Relaxed structures from a DFT study of Au on Zn's site in ZnS (F-43m)

They can include metastable forms and reference structures, such as a clean host or a free molecule. Learned potentials proposed many of the starting structures, and made any amorphous part.

A periodic cell (AuS128Zn127, net moment 1 μB), relaxed in r2SCAN:
256
Lattice="-10.7804 10.7804 10.7804 10.7804 -10.7804 10.7804 10.7804 10.7804 -10.7804" pbc="T T T"
Zn 8.079 10.743 -8.047
S 9.433 6.727 -6.728
S 6.734 9.4 -6.705
S 12.119 9.431 -6.736
S 9.425 12.119 -6.72
Zn 5.38 5.385 -5.381
Zn 10.785 5.384 -5.382
Zn 8.087 8.062 -5.367
Zn 5.39 10.774 -5.383
Zn 10.777 10.775 -5.379
Zn 5.381 16.177 -5.373
S 9.436 4.039 -4.034
S 14.837 4.043 -4.042
S 6.731 6.722 -4.027
S 12.134 6.734 -4.039
S 4.038 9.429 -4.037
S 9.433 9.423 -4.032
S 6.737 12.124 -4.035
S 4.04 14.821 -4.034
Zn 5.374 2.696 -2.689
Zn 10.791 2.697 -2.688
Zn 16.208 2.706 -2.688
Zn 8.084 5.38 -2.684
Zn 13.49 5.389 -2.694
Zn 5.38 8.076 -2.69
Zn 10.785 8.078 -2.689
Zn 2.694 10.783 -2.695
Zn 8.082 10.773 -2.69
Zn 5.392 13.475 -2.69
Zn 2.692 16.167 -2.692
S 4.02 1.351 -1.344
S 9.438 1.355 -1.34
S 14.858 1.351 -1.343
S 6.728 4.038 -1.342
S 12.145 4.04 -1.345
S 4.024 6.73 -1.347
S 9.436 6.73 -1.343
S 6.733 9.424 -1.345
S 4.042 12.128 -1.345
S 9.43 12.123 -1.345
S 4.039 17.517 -1.345
Zn 5.374 0.006 0.001
Zn 10.791 0.007 0.002
Zn 16.207 0.006 0.014
Zn 2.661 2.695 0
Zn 8.082 2.695 0
Zn 13.503 2.695 0
Zn 5.374 5.384 -0.001
Zn 10.791 5.384 -0.001
Zn 2.691 8.093 -0.002
Zn 8.083 8.076 -0.001
Zn 5.39 10.779 -0.001
Zn 10.78 10.775 0
Zn 2.693 13.476 0
Zn 2.69 18.859 0.002
S 4.024 -1.34 1.347
S 9.436 -1.339 1.344
S 14.836 -1.349 1.349
S 1.298 1.354 1.341
S 6.728 1.352 1.343
S 12.145 1.35 1.345
S 4.02 4.039 1.344
S 9.438 4.036 1.341
S 14.858 4.038 1.344
S 6.729 6.729 1.342
S 12.142 6.729 1.344
S 4.039 9.435 1.346
S 9.433 9.424 1.345
S 1.343 12.131 1.348
S 6.738 12.126 1.346
S 4.042 14.823 1.346
S 1.344 17.512 1.349
S 17.545 1.296 1.4
S 1.346 6.755 1.356
S -1.35 9.441 1.352
S -1.35 14.821 1.353
S -1.355 20.196 1.357
S -1.332 4.196 1.498
Zn 5.38 -2.686 2.69
Zn 10.785 -2.687 2.689
Zn 16.17 -2.702 2.702
Zn 2.664 0.01 2.686
Zn 8.084 0.01 2.685
Zn 13.49 0 2.695
Zn -0.022 2.703 2.726
Zn 5.374 2.694 2.69
Zn 10.791 2.694 2.689
Zn 16.207 2.681 2.69
Zn 2.685 5.393 2.698
Zn 8.079 5.374 2.68
Zn 13.498 5.381 2.686
Zn -0.002 8.101 2.705
Zn 5.382 8.079 2.687
Zn 10.786 8.074 2.685
Zn -2.696 10.787 2.703
Zn 2.692 10.784 2.692
Zn 8.084 10.773 2.689
Zn -0.001 13.476 2.701
Zn 5.392 13.477 2.691
Zn -2.698 16.166 2.703
Zn 2.694 16.168 2.696
Zn -0.003 18.855 2.701
Zn -2.744 5.485 2.791
S 4.038 -4.039 4.038
S 9.433 -4.033 4.032
S 14.818 -4.048 4.047
S 6.731 -1.332 4.028
S 12.134 -1.344 4.04
S 4.024 1.348 4.035
S 14.836 1.347 4.045
S 9.436 1.352 4.035
S 6.729 4.037 4.034
S 12.142 4.039 4.034
S 4.036 6.737 4.042
S 9.437 6.713 4.018
S 6.733 9.423 4.031
S 12.13 9.426 4.032
S 4.04 12.131 4.035
S 9.43 12.124 4.035
S 1.351 14.821 4.048
S -4.051 4.05 4.067
S 1.345 4.051 4.059
S -1.342 6.792 4.097
S -4.048 9.445 4.053
S 1.35 9.444 4.05
S -1.347 12.131 4.052
S -4.048 14.821 4.052
Zn 5.39 -5.384 5.384
Zn 2.692 -2.694 5.389
Zn 8.087 -2.672 5.368
Zn 13.473 -2.696 5.392
Zn 5.38 0.005 5.381
Zn 10.785 0.006 5.383
Zn -2.697 2.696 5.402
Zn 2.69 2.693 5.397
Zn 8.083 2.694 5.381
Zn 13.484 2.693 5.387
Zn -0.003 5.4 5.407
Zn 5.382 5.382 5.384
Zn 10.786 5.38 5.379
Zn 8.076 8.047 5.352
Zn -2.704 8.124 5.429
Zn 2.693 8.087 5.393
Zn 13.474 8.083 5.389
Zn -5.398 10.789 5.397
Zn 0.006 10.791 5.402
Zn 5.381 10.774 5.373
Zn 10.778 10.77 5.374
Zn -2.698 13.477 5.4
Zn 2.704 13.478 5.395
Zn 8.084 13.475 5.379
S 14.805 -6.738 6.746
S 6.734 -4.01 6.706
S 12.119 -4.041 6.736
S 4.038 -1.342 6.734
S 9.433 -1.337 6.728
S 1.344 1.346 6.744
S 6.732 1.35 6.73
S 12.131 1.35 6.734
S -1.35 4.047 6.746
S 4.039 4.041 6.74
S 9.433 4.039 6.729
S 1.35 6.745 6.749
S 6.733 6.726 6.728
S 12.13 6.727 6.731
S 4.045 9.431 6.736
S 9.438 9.379 6.684
S -4.052 12.134 6.747
S 1.361 12.132 6.747
S 6.73 12.12 6.714
S -4.048 6.748 6.75
S -1.343 9.458 6.763
Zn 8.082 -5.351 8.047
Zn 8.036 10.685 7.991
Zn 13.445 -5.399 8.095
Zn 5.39 -2.688 8.079
Zn 10.778 -2.683 8.079
Zn 2.694 0 8.088
Zn 8.082 0.005 8.078
Zn -0.005 2.694 8.09
Zn 5.39 2.694 8.084
Zn 10.779 2.695 8.081
Zn -2.696 5.398 8.092
Zn 2.692 5.387 8.089
Zn 8.084 5.384 8.078
Zn -5.398 8.092 8.094
Zn 0.006 8.097 8.096
Zn 5.381 8.068 8.079
Zn 10.778 8.069 8.076
Zn -2.701 10.796 8.102
Zn 2.718 10.79 8.095
S 9.449 11.977 9.28
S 6.766 -6.686 9.381
S 12.079 -6.744 9.44
S 4.057 -4.043 9.433
S 9.426 -4.024 9.424
S 1.351 -1.352 9.436
S 6.737 -1.34 9.429
S 12.124 -1.341 9.432
S 4.042 1.349 9.433
S 9.43 1.35 9.429
S -4.042 4.045 9.435
S 1.343 4.042 9.436
S 6.738 4.041 9.431
S 12.124 4.04 9.434
S -1.347 6.747 9.437
S 4.04 6.73 9.436
S 9.43 6.73 9.429
S -4.052 9.442 9.439
S 1.361 9.442 9.437
S 6.729 9.409 9.426
S 12.126 9.417 9.425
Au 8.38 -8.083 10.778
Zn 5.427 -5.397 10.77
Zn 10.76 -5.358 10.788
Zn 2.704 -2.699 10.779
Zn 8.084 -2.684 10.782
Zn 5.392 0.005 10.78
Zn 10.776 0.005 10.78
Zn -2.695 2.695 10.781
Zn 2.693 2.695 10.781
Zn 8.086 2.695 10.781
Zn -5.391 5.392 10.782
Zn -0.001 5.395 10.781
Zn 5.392 5.386 10.782
Zn 10.776 5.386 10.782
Zn -2.698 8.095 10.782
Zn 2.704 8.089 10.783
Zn 8.083 8.074 10.78
Zn 10.758 10.75 10.773
S 6.73 -4.019 12.136
S 4.04 -1.34 12.126
S 1.343 1.348 12.126
S 6.738 1.35 12.13
S -1.35 4.047 12.126
S 4.042 4.041 12.128
S -4.048 6.746 12.126
S 1.35 6.742 12.126
S 6.737 6.731 12.133
Zn 5.381 -2.678 13.483
Zn 2.692 0.003 13.472
Zn -0.004 2.696 13.471
Zn 5.39 2.696 13.477
Zn -2.698 5.398 13.471
Zn 2.694 5.391 13.473
S 4.045 -4.041 14.825
S 4.039 1.35 14.821
S -4.044 4.047 14.816
S 1.344 4.044 14.817
Zn 2.691 2.697 16.163
Zn -0.003 5.397 16.159
S 4.036 -1.347 17.519
S 1.346 1.34 17.501
S -1.354 4.052 17.5
Zn -0.02 2.688 18.834
Zn 2.685 -0.002 18.864

A periodic cell (AuS128Zn127, charge -1), relaxed in r2SCAN:
256
Lattice="-10.7804 10.7804 10.7804 10.7804 -10.7804 10.7804 10.7804 10.7804 -10.7804" pbc="T T T"
S 9.435 9.437 -9.43
Zn 10.774 8.093 -8.091
S 9.434 6.737 -6.737
S 6.734 9.408 -6.712
Zn 5.389 5.39 -5.388
Zn 10.78 5.391 -5.392
Zn 8.085 8.075 -5.379
S 4.043 4.044 -4.043
S 9.434 4.041 -4.041
S 6.738 6.728 -4.032
S 12.123 6.741 -4.045
S 4.039 9.43 -4.038
S 9.434 9.432 -4.042
S 6.738 12.128 -4.048
S 4.042 14.824 -4.042
Zn 5.383 2.694 -2.693
Zn 10.787 2.696 -2.693
Zn 16.167 2.715 -2.699
Zn 8.087 5.384 -2.689
Zn 13.48 5.394 -2.699
Zn 5.389 8.084 -2.694
Zn 10.78 8.087 -2.695
Zn 2.693 10.78 -2.694
Zn 8.084 10.782 -2.702
Zn 5.392 13.474 -2.702
Zn 2.697 16.17 -2.695
S 4.037 1.348 -1.347
S 9.435 1.35 -1.345
S 6.735 4.04 -1.345
S 12.133 4.043 -1.347
S 4.043 6.738 -1.349
S 9.434 6.737 -1.345
S 1.348 9.434 -1.349
S 6.739 9.434 -1.349
S 4.044 12.13 -1.349
S 1.346 14.825 -1.345
Zn 5.383 0.002 -0.001
Zn 10.787 0.002 0.001
Zn 16.167 -0.004 0.02
Zn 2.676 2.695 0
Zn 8.085 2.695 0
Zn 13.494 2.695 0
Au 18.863 2.695 0
Zn 0.003 5.394 0.02
Zn 5.383 5.388 0.001
Zn 10.787 5.388 -0.001
Zn 2.705 8.096 0.001
Zn 8.085 8.085 0
Zn -0.002 10.773 0.001
Zn 5.396 10.787 -0.001
Zn 2.695 13.476 0
S 4.043 -1.348 1.349
S 9.434 -1.346 1.346
S 12.133 1.348 1.348
S 6.735 1.35 1.345
S 4.037 4.043 1.348
S 9.435 4.04 1.345
S 6.736 6.737 1.346
S 12.127 6.738 1.349
S -1.348 9.428 1.348
S 4.052 9.443 1.347
S 9.431 9.434 1.349
S 1.346 12.127 1.346
S 4.044 14.821 1.349
S 1.348 17.517 1.349
S 1.343 1.345 1.35
S 17.436 1.265 1.43
S 14.827 4.045 1.35
S -1.266 4.124 1.429
S 1.372 6.763 1.351
S 6.74 12.131 1.35
Zn 5.389 -2.693 2.695
Zn 10.78 -2.697 2.696
Zn 16.166 -2.691 2.699
Zn 2.687 0.006 2.69
Zn 8.087 0.006 2.689
Zn 13.48 -0.004 2.699
Zn 18.846 -0.004 2.699
Zn 0.003 2.715 2.699
Zn 5.383 2.696 2.693
Zn 10.787 2.694 2.693
Zn 16.166 2.675 2.699
Zn -2.675 5.394 2.699
Zn 2.69 5.394 2.699
Zn 8.083 5.384 2.689
Zn 13.483 5.385 2.69
Zn 0.003 8.081 2.699
Zn 5.39 8.087 2.696
Zn 10.781 8.084 2.695
Zn -2.694 10.774 2.693
Zn 2.697 10.781 2.696
Zn 8.086 10.782 2.702
Zn -0.007 13.474 2.689
Zn 5.392 13.477 2.702
Zn 2.693 16.171 2.695
S 4.039 -4.04 4.038
S 9.434 -4.042 4.042
S 14.82 -4.047 4.046
S 12.123 -1.35 4.046
S 1.346 -1.347 4.042
S 6.738 -1.338 4.033
S -1.346 1.345 4.039
S 4.043 1.346 4.044
S 9.434 1.35 4.042
S 6.736 4.041 4.042
S 12.127 4.044 4.044
S 4.047 6.741 4.046
S 9.432 6.728 4.033
S -4.044 9.434 4.044
S 1.35 9.438 4.046
S 6.736 9.432 4.042
S -1.35 12.127 4.042
S 4.042 12.127 4.042
S -4.041 14.825 4.042
S 1.337 14.822 4.033
S 14.797 1.344 4.068
S 1.372 4.046 4.068
S -1.344 6.763 4.068
Zn 5.386 -5.386 5.395
Zn 10.774 -5.396 5.398
Zn 2.692 -2.692 5.388
Zn 8.084 -2.684 5.38
Zn 13.473 -2.698 5.393
Zn -0.006 0.006 5.383
Zn 5.389 0.001 5.389
Zn 10.78 0 5.392
Zn 16.166 -0.004 5.386
Zn -2.695 2.695 5.372
Zn 2.705 2.696 5.401
Zn 8.085 2.695 5.39
Zn 13.465 2.695 5.401
Zn 0.003 5.394 5.386
Zn 5.39 5.391 5.392
Zn 10.781 5.39 5.389
Zn -2.695 8.096 5.401
Zn 2.697 8.088 5.393
Zn 8.085 8.075 5.38
Zn -5.39 10.78 5.389
Zn 0 10.781 5.392
Zn 5.396 10.786 5.398
Zn -2.695 13.476 5.39
Zn 2.684 13.476 5.38
S 9.435 -6.735 6.742
S 6.734 -4.017 6.713
S 12.127 -4.043 6.739
S 4.039 -1.343 6.735
S 9.434 -1.347 6.737
S 1.348 1.346 6.739
S 6.739 1.346 6.739
S 12.118 1.348 6.748
S -1.348 4.043 6.733
S 4.052 4.042 6.748
S 9.43 4.044 6.739
S -4.044 6.738 6.739
S 1.35 6.741 6.743
S 6.736 6.737 6.737
S 12.131 6.733 6.735
S -6.733 9.43 6.735
S -1.349 9.443 6.748
S 4.043 9.434 6.739
S 9.436 9.408 6.713
S -4.045 12.13 6.739
S 1.346 12.127 6.737
S 6.735 12.126 6.742
S 4.017 14.827 6.713
Zn 8.065 -5.386 8.082
Zn 13.467 -5.396 8.091
Zn 5.386 -2.699 8.082
Zn 10.774 -2.703 8.091
Zn 2.693 0.001 8.085
Zn 8.084 -0.007 8.088
Zn -0.002 2.696 8.079
Zn 5.396 2.693 8.092
Zn 10.774 2.697 8.092
Zn -2.694 5.388 8.079
Zn 2.697 5.391 8.086
Zn 8.086 5.397 8.088
Zn -5.39 8.084 8.085
Zn 0 8.087 8.086
Zn 5.396 8.093 8.091
Zn 10.784 8.09 8.082
Zn -2.697 10.787 8.092
Zn 2.703 10.786 8.091
Zn 8.105 10.777 8.082
S 6.655 -6.656 9.351
S 12.124 -6.735 9.431
S 4.017 -4.017 9.43
S 9.435 -4.047 9.431
S 6.738 -1.353 9.433
S 1.337 -1.338 9.434
S 4.044 1.346 9.435
S 9.43 1.345 9.436
S -1.351 1.35 9.431
S -4.04 4.04 9.43
S 1.346 4.041 9.432
S 6.74 4.045 9.436
S -6.728 6.728 9.434
S -1.35 6.737 9.432
S 4.042 6.737 9.432
S 9.432 6.743 9.433
S -9.408 9.408 9.43
S -4.045 9.434 9.435
S 1.346 9.432 9.432
S 6.735 9.437 9.431
S 4.046 12.126 9.431
Zn 5.386 -5.386 10.761
Zn 2.684 -2.685 10.78
Zn 8.085 -2.714 10.781
Zn -0.007 0.006 10.782
Zn 5.392 -0.007 10.78
Zn -2.695 2.695 10.781
Zn 2.695 2.695 10.781
Zn 8.085 2.695 10.781
Zn -5.384 5.384 10.782
Zn -0.007 5.384 10.779
Zn 5.392 5.397 10.782
Zn 10.778 5.397 10.779
Zn -8.075 8.075 10.78
Zn -2.695 8.085 10.781
Zn 2.684 8.075 10.781
Zn 8.085 8.104 10.781
S 6.735 -4.047 12.131
S 4.042 -1.347 12.13
S 1.346 1.35 12.13
S 6.74 1.345 12.126
S -1.351 4.04 12.131
S 4.044 4.044 12.126
S 9.43 4.045 12.125
S -4.041 6.737 12.13
S 1.337 6.728 12.127
S 6.738 6.743 12.128
S 4.017 9.408 12.132
Zn 5.396 -2.703 13.47
Zn 2.697 0 13.475
Zn -0.002 2.694 13.483
Zn 5.396 2.697 13.47
Zn -2.697 5.388 13.483
Zn 2.693 5.39 13.476
Zn 8.084 5.397 13.474
S 6.735 -6.735 14.819
S 4.043 -4.043 14.823
S 1.35 -1.35 14.819
S -1.348 1.348 14.828
S 4.052 1.348 14.813
S -4.043 4.043 14.828
S 1.348 4.044 14.823
Zn 5.396 -5.396 16.163
Zn 2.697 -2.698 16.168
Zn 0.003 -0.004 16.175
Zn -2.695 2.695 16.19
Zn 2.705 2.695 16.16
S 1.372 1.344 17.493
Zn 2.69 -0.004 18.862
Zn 0.003 2.675 18.862
S -1.266 1.266 20.132
Zn 0.003 -0.004 21.541
